First-principles data

Formula, Space group, Case, Theory, Remark, Result
alpha-Al2O3, R-3c, "N on O's site next to interstitial Cu, charge -1, spin 1/2, about C1 symmetry, nucleus: N with 4 Al at 1.86 to 2.01 Å and 1 Cu at 1.93 Å, part of the defect, 3.79 Å from the atom with the most spin", HSE06, this charge is never the stable one, ¹⁴N isotropic hyperfine coupling constant 4.43 MHz; nitrogen-14 anisotropic hyperfine parameter (A∥ − a)/2 0.62 MHz; ¹⁴N NQCC -0.54 MHz; asymmetry parameter η 0.86; Voronoi spin population of the atom 0.007 electrons; s-projected spin magnetization within the atom's PAW sphere 0.001 electrons
amorphous SiO2 terminated with free OH groups at 1.4 per nm², -, "etch step (*O)SiF3 + HF(g) → *OH + SiF4(g) (HF breaking the last Si-O back bond, with a neighbouring group of the surface as the proton's relay; once the site has reacted with 2 HF), Si site, reactant r(Si-F) = 1.56, 1.57, 1.58 Å and r(Si-O) = 1.59 Å, rupture of the 1.59 Å bond, A_cell = 1.45 nm²", r2SCAN+rVV10, "one patch of a glass that a learned potential made; one site of one small amorphous model; the saddle covers only a later part of the step; the surface is metastable, as it has a lower form", zero-point energy term ΔZPE in the reaction barrier from the adsorbed state -0.06 eV; zero-point energy correction to the TS energy with respect to the isolated reactants 0.01 eV
Hf on Ga's site near the interface of amorphous HfO2 on amorphous InGa3Zn2O8, -, "2.8 Å into the amorphous InGa3Zn2O8 from interface 1, at a site bonded to 4 O, Fermi level at the VBM of amorphous InGa3Zn2O8, against hcp Hf and α-Ga", r²SCAN, one site in one model; includes a wider rearrangement of the stack; not converged with the cell's size; not checked against measurements, defect formation energy E_f for q = +1 -5.70 eV
"near-interface Si dangling bond (back bonds: 2 Si, 1 O) in HfSiO4 on Si(001)", -, "0.6 Å into the Si from interface 2, the lower (001) face of Si against HfSiO4, total charge +1, reaction: Si-H → bare Si + H in a nearby bond", HSE06 + transition-state theory with a kT/h prefactor, one path at one site in one model; the products have a lower arrangement; this method missed its lab check, "log10 of the reverse-reaction rate per second with zero-point vibrational energy correction, 125 °C 7.6; log10 of the reverse-reaction rate per second with zero-point vibrational energy correction, 400 °C 10.0"
orthorhombic Ni2Si, Pnma, "Ar hopping between interstitial positions, ground state Ar_Si with the Si atom pushed out, slow axis [001]", RPBE + harmonic transition-state theory on rescaled r2SCAN geometries and vibrations, "not checked against measurements; the whole cell distorts with the interstitial, so it may depend much on the cell's size; the small cell strains the interstitial, raising its energy; the small cell strains the saddle, raising its energy; one hop wasn't confirmed by a DFT saddle, so a barrier may be higher; a lower path may have been missed; most of the impurity would be trapped at vacancies, so a measured diffusivity would be lower; reaching this path from the most stable site may cost more", log₁₀[D(100 °C)/(m² s⁻¹)] -19.9; log₁₀[D(400 °C)/(m² s⁻¹)] -14.2; log₁₀[D(800 °C)/(m² s⁻¹)] -11.6; diffusion activation energy Q (from the slope of the Arrhenius plot at 400 °C) 0.95 eV; log10 of the diffusion pre-exponential factor D_0 (m²/s) at 400 °C -7.1
the gas-phase protolysis SiH2I2 + HBr → SiHBrI2 + H2, -, -, ωB97M-V//ωB97X-D3(BJ), -, quantum tunnelling correction factor at 100 °C from the Eckart model for the highest transition state 1.5; quantum tunnelling correction factor at 200 °C from the Eckart model for the highest transition state 1.3; quantum tunnelling correction factor at 300 °C from the Eckart model for the highest transition state 1.2; quantum tunnelling correction factor at 400 °C from the Eckart model for the highest transition state 1.1
single Hf atom adsorbed at the B step edge (triangular microfacet) of Pd(111), -, -, transition-state theory on RPBE with PBEsol's prefactor, "the same calculation in r2SCAN+rVV10 missed its lab check on barriers; the adatom is metastable, as it's lower once it enters or rearranges the surface; the slab's magnetism may be an artefact; the prefactor is assumed, and may be tenfold off; only a scale, as the barrier is under 3 kT", rate constant k(25 °C) per path for descent of the step by the exchange mechanism 2.9e+11 s⁻¹; rate constant k(100 °C) per path for descent of the step by the exchange mechanism 4.4e+11 s⁻¹; rate constant k(250 °C) per path for descent of the step by the exchange mechanism 7e+11 s⁻¹; rate constant k(400 °C) per path for descent of the step by the exchange mechanism 9.1e+11 s⁻¹
the reaction HCHO* → HCO* + H* on Ir(111) precovered with 1.9 hfac per nm², -, "1.61 nm² cell, hfac: hexafluoroacetylacetonate", harmonic transition-state theory on optB88-vdW//rev-vdW-DF2, the same calculation in rev-vdW-DF2 missed its lab check on clean surfaces' barriers; any barrier to entering the layer is left out; the saddle is mainly another motion than the bond's breaking, "log10(s_r) at 300 °C, with s_r the reactive sticking coefficient without blocking by the layer 0.0"